Relaxed structures from a DFT study of one Cd atom on free-standing graphene with a divacancy whose 4 rim atoms are replaced by N and O in turn

They can include metastable forms and reference structures, such as a clean host or a free molecule. Learned potentials proposed many of the starting structures, and made any amorphous part.

A slab (C66CdN2O2), relaxed in r2SCAN+rVV10:
71
Lattice="14.7285 0 0 -7.3642 12.7552 0 0 0 14" pbc="T T F"
C 9.225 0.34 5.708
C 11.736 0.272 5.712
N 1.839 0.408 5.731
C 4.274 0.378 5.717
C 6.744 0.356 5.711
C 11.754 1.732 5.716
O -0.575 1.845 5.703
C 1.843 1.758 5.722
C 4.293 1.789 5.717
C 6.762 1.772 5.709
C 9.246 1.762 5.708
C 0.618 2.512 5.721
C 3.063 2.499 5.721
C 5.534 2.486 5.714
C 8.008 2.471 5.708
C 10.494 2.45 5.714
C 12.944 2.49 5.718
C -1.819 3.903 5.727
C 0.626 3.906 5.734
C 3.072 3.91 5.729
C 5.532 3.901 5.718
C 7.996 3.888 5.71
C 10.46 3.874 5.717
C -0.607 4.625 5.734
C 1.852 4.618 5.739
C 4.305 4.61 5.727
C 6.762 4.602 5.715
C 9.224 4.589 5.714
C 11.672 4.601 5.725
C -3.067 6.024 5.728
C -0.618 6.034 5.74
C 1.838 6.032 5.744
C 4.297 6.023 5.733
C 6.752 6.013 5.717
C 9.214 6.012 5.716
C -1.852 6.744 5.735
C 0.609 6.743 5.744
C 3.065 6.734 5.74
C 5.523 6.725 5.726
C 7.98 6.722 5.714
C 10.429 6.733 5.722
C 3.057 8.146 5.736
C 5.51 8.139 5.723
C 7.968 8.131 5.712
C -4.311 8.155 5.721
C -1.863 8.167 5.732
C 0.6 8.154 5.739
C 4.289 8.846 5.725
C -3.099 8.883 5.725
C -0.635 8.868 5.734
C 1.829 8.855 5.735
C 6.735 8.85 5.713
C 9.18 8.853 5.713
C 6.744 10.244 5.704
C -5.583 10.267 5.709
C -3.133 10.306 5.723
C -0.646 10.285 5.726
C 1.828 10.271 5.725
C 4.299 10.257 5.717
O 7.936 10.911 5.686
C -4.393 11.025 5.719
C -1.885 10.994 5.723
C 0.599 10.984 5.72
C 3.068 10.967 5.718
C 5.519 10.999 5.71
N 5.523 12.348 5.716
C -1.864 12.416 5.716
C 0.618 12.401 5.711
C 3.088 12.378 5.71
C -4.375 12.484 5.721
Cd 7.359 12.743 8.314

A slab (C66CdN2O2, net moment 1 μB), relaxed in r2SCAN+rVV10:
71
Lattice="14.7285 0 0 -7.3642 12.7552 0 0 0 14" pbc="T T F"
C 3.068 2.507 6.234
C 5.529 2.482 6.239
C 0.629 3.926 6.216
C 3.072 3.915 6.187
C 5.53 3.897 6.205
C 7.994 3.883 6.247
C -0.604 4.636 6.23
C 1.854 4.629 6.185
C 4.306 4.61 6.177
C 6.76 4.596 6.212
C -0.617 6.039 6.223
C 1.838 6.04 6.178
C 4.295 6.02 6.163
C 6.75 6.006 6.195
C 9.214 6.006 6.243
C -1.852 6.749 6.248
C 0.611 6.749 6.202
C 3.066 6.736 6.166
C 5.523 6.716 6.173
C 7.979 6.717 6.217
C 3.056 8.146 6.18
C 5.508 8.127 6.18
C 7.965 8.119 6.225
C 0.601 8.159 6.221
C 4.289 8.841 6.184
C 6.733 8.83 6.21
C 1.832 8.859 6.212
C 4.294 10.248 6.23
C 1.832 10.274 6.245
C 9.23 0.344 6.29
C 4.264 0.374 6.297
C 6.743 0.355 6.278
C 11.753 1.731 6.348
C 1.843 1.785 6.296
C 4.292 1.789 6.259
C 6.761 1.768 6.263
C 9.245 1.759 6.297
O -0.567 1.857 6.31
C 0.637 2.538 6.258
C 8.004 2.469 6.269
C 10.492 2.45 6.313
C 12.936 2.506 6.313
C -1.819 3.905 6.27
C 10.461 3.873 6.283
C 9.223 4.588 6.256
C 11.671 4.603 6.271
C -3.067 6.025 6.258
C 10.429 6.731 6.257
C -4.309 8.153 6.272
C -1.862 8.167 6.263
C -3.1 8.883 6.288
C -0.633 8.872 6.256
C 9.181 8.85 6.269
C 6.725 10.218 6.253
C -5.575 10.25 6.312
C -3.131 10.305 6.317
C -0.643 10.286 6.276
O 7.929 10.898 6.306
C -4.392 11.025 6.349
C -1.883 10.997 6.301
C 0.601 10.987 6.269
C 3.07 10.967 6.259
C 5.518 10.97 6.292
C -1.868 12.412 6.29
C 0.618 12.401 6.28
C 3.097 12.382 6.297
C 11.735 0.279 6.362
N 1.832 0.428 6.422
N 5.53 12.328 6.419
C -4.374 12.477 6.363
Cd 14.727 -0.001 7.837

A slab (C66CdN2O2), relaxed in r2SCAN+rVV10:
71
Lattice="14.7285 0 0 -7.3642 12.7552 0 0 0 14" pbc="T T F"
O -1.021 2.073 5.922
C 12.836 2.514 6.686
C 11.66 1.726 7.048
C 11.659 0.293 7.123
C 10.448 2.45 7.208
C -1.827 3.895 7.22
C 10.446 3.881 7.246
N 5.454 12.332 7.205
C 3.051 12.367 7.213
C 9.203 0.335 7.271
C 9.22 1.757 7.282
C 8.003 2.476 7.35
C 9.228 4.595 7.318
C 11.675 4.598 7.296
C 4.285 8.835 7.342
C 4.283 10.241 7.281
C 3.05 10.952 7.278
C 5.502 10.974 7.273
C 6.754 0.348 7.427
C 6.779 1.768 7.417
C 7.999 3.892 7.352
C 6.776 4.61 7.399
C -3.066 6.016 7.414
C 4.311 6.026 7.449
C 6.761 6.023 7.386
C 9.217 6.022 7.37
C 5.535 6.728 7.395
C 7.987 6.734 7.381
C 10.432 6.735 7.417
C 3.054 8.13 7.401
C 5.514 8.14 7.361
C 7.972 8.143 7.398
C 1.826 8.832 7.415
C 6.735 8.854 7.371
C 9.187 8.867 7.446
C 6.727 10.247 7.355
C 1.822 10.251 7.356
O 7.933 10.934 7.436
C 0.596 10.969 7.39
C 0.61 12.384 7.358
C 5.574 2.491 7.49
C 5.557 3.908 7.467
C -0.607 4.556 7.496
C 4.333 4.622 7.511
C -0.616 5.985 7.522
C 1.848 6.008 7.533
C -1.843 6.717 7.467
C 0.611 6.71 7.537
C 3.069 6.719 7.461
C -1.855 8.147 7.486
C 0.6 8.124 7.482
C -4.308 8.16 7.463
C -0.631 8.846 7.483
C -3.089 8.874 7.496
C -5.571 10.282 7.502
C -3.119 10.297 7.543
C -0.642 10.266 7.463
C -1.871 10.982 7.512
C -1.84 12.405 7.511
C 4.32 0.378 7.616
C 4.36 1.791 7.613
C 3.115 3.923 7.635
C 1.867 4.595 7.636
C -4.376 11.027 7.601
C 3.171 2.523 7.731
C 0.653 3.845 7.745
C -4.316 12.483 7.736
Cd -0.342 0.706 7.933
N 1.958 0.452 7.977
C 1.988 1.829 7.97
C 0.755 2.494 8.078

A slab (C66CdN2O2, net moment 1 μB), relaxed in r2SCAN+rVV10:
71
Lattice="14.7285 0 0 -7.3642 12.7552 0 0 0 14" pbc="T T F"
Cd -0.001 0 6.151
C 11.735 0.279 7.633
N 1.832 0.428 7.569
C 11.753 1.731 7.646
C -4.392 11.025 7.646
N 5.529 12.327 7.568
C -4.374 12.477 7.633
C 9.23 0.344 7.716
C 4.264 0.373 7.706
C 6.743 0.355 7.73
C 1.843 1.785 7.701
C 4.292 1.789 7.746
C 6.761 1.768 7.744
C 9.244 1.759 7.706
O -0.567 1.858 7.676
C 0.637 2.538 7.737
C 8.004 2.469 7.735
C 10.492 2.45 7.684
C 12.936 2.506 7.678
C -1.819 3.905 7.723
C 10.461 3.873 7.711
C 9.223 4.588 7.74
C 11.67 4.603 7.722
C -3.067 6.025 7.736
C 10.429 6.731 7.736
C -4.309 8.153 7.721
C -1.862 8.167 7.74
C -3.099 8.883 7.711
C 9.181 8.85 7.722
C -5.574 10.25 7.677
C 6.724 10.218 7.736
C -3.13 10.305 7.684
C -0.643 10.286 7.735
O 7.929 10.898 7.674
C -1.883 10.996 7.706
C 0.601 10.987 7.744
C 3.07 10.967 7.746
C 5.518 10.97 7.7
C -1.868 12.412 7.716
C 0.619 12.401 7.73
C 3.097 12.382 7.706
C 3.067 2.507 7.771
C 5.529 2.482 7.767
C 0.629 3.926 7.786
C 3.072 3.914 7.823
C 5.529 3.896 7.803
C 7.994 3.883 7.754
C -0.604 4.636 7.768
C 1.854 4.628 7.824
C 4.305 4.609 7.834
C 6.76 4.596 7.793
C -0.617 6.039 7.78
C 1.838 6.04 7.835
C 4.295 6.02 7.849
C 6.75 6.006 7.808
C 9.214 6.006 7.751
C -1.852 6.749 7.751
C 0.611 6.749 7.809
C 3.066 6.736 7.849
C 5.523 6.716 7.835
C 7.979 6.717 7.779
C 3.056 8.146 7.834
C 5.508 8.127 7.824
C 7.965 8.119 7.767
C 0.601 8.159 7.793
C 4.289 8.841 7.823
C 6.733 8.83 7.785
C -0.633 8.872 7.754
C 1.832 8.859 7.803
C 4.294 10.248 7.77
C 1.832 10.274 7.767
